[r2SCAN+SOC] tetragonal CdPb2SSe2(100) surface (space group I4mm), slab thickness = 8.4 Å: calculated minimum direct band gap = 1.071 eV
[DFT-HSE06] trigonal CdPb2Te3(11-20) surface (space group P-3m1), slab thickness = 11.1 Å: calculated minimum direct band gap = 1.290 eV
[DFT-HSE06] monoclinic AlIn4N5 (space group Cm): calculated minimum direct band gap = 1.136 eV
[DFT-HSE06] orthorhombic Hg2SeTe(110) surface (space group Pmn2_1), slab thickness = 12.0 Å (remark: doubtful: the cells may differ in a second way, such as a distortion that only some of them made, so their differences needn't come from the stated change): calculated minimum direct band gap = 1.781 eV
[SCAN] monoclinic AuLiS2(010) surface (space group C2/m), slab thickness = 12.4 Å: calculated minimum direct band gap = 0.716 eV
[DFT-PBEsol] trigonal AlYMgGe2(11-20) surface (space group P3m1), slab thickness = 8.5 Å (remark: doubtful: the gap is so narrow that the bands may be crossed or inverted): calculated minimum direct band gap = 0.310 eV
[HSEsol] ScNaCs2H6, slab cut parallel to the (110) plane, about 9 Å thick, with fluorine in place of the outermost hydrogen: calculated minimum direct band gap = 4.097 eV
[HSE06+D3] monoclinic Sb6SSe3Te5 (space group Cm), nanosheet, 2L: calculated minimum direct band gap = 0.742 eV
[mTASK] monoclinic Mg3SeTe2(010) surface (space group Cc), slab thickness = 20.0 Å: calculated minimum direct band gap = 4.583 eV
[HISS+SOC] monoclinic RbSiH3(110) surface (space group P2_1/m), slab thickness = 14.0 Å: calculated minimum direct band gap = 3.426 eV
[DFT-HSE06] triclinic HfBaSe3 (space group P-1): calculated minimum direct band gap = 0.900 eV
[DFT-HSE06] monoclinic Bi2ScS4Cl(010) surface (space group C2/m), slab thickness = 9.8 Å: calculated minimum direct band gap = 1.831 eV